First-principles data

Within r2SCAN, Ta2NbMo3 (P4/mmm, #123) is found to have a DOS within ~0.2 eV of EF of 0.654 states/eV per atom. A (11-20) slab of MgYAu4Zn2 (about 9 Å thick, with Cu for the outermost Au) was studied in r2SCAN, where its DOS within ~0.2 eV of EF equals 0.395 states/eV per atom. Ag3Ga2AlSe6 (I-4, #82) was studied in PBEsol, where its Hill shear modulus equals 18.31 GPa, its Hill Young's modulus EH equals 49.94 GPa, its elastic tensor component C11 equals 79.60 GPa and its elastic tensor component C12 equals 54.12 GPa. The neutral yttrium vacancy (VY) (next to 1 Ge and 6 Pd) in Y4Pd3Ge (Pmm2, #25) (32-atom cell) was studied in r2SCAN, where its DOS within ~0.4 eV of EF equals 0.549 states/eV per atom. The (100) surface plane of CaMnIrGe2 (I-4m2, #119) (6.0 Å film) was studied in PET-OMat-S (machine-learned potential), where its γ_surf equals 1.27 J m⁻². Within revPBE0, neutral antisite cesium on the potassium sublattice (CsK) in CsK2Br3 (Immm, #71) (30-atom cell) is found to have a theoretical largest energy gap near the Fermi level of 6.408 eV and a theoretical energy separation between the highest filled and lowest empty states of 6.408 eV. Within r2SCAN, TiTa4NbC6 (P3m1, #156) is found to have a cell parameter a of 3.145 Å and a unit cell dimension c of 15.38 Å. The (100) surface of Sr2Ag2NiO2Se2 (I4/mmm) (7.9 Å film) was studied in HISS, where its max. atomic spin moment ms equals 1.724 μ_B.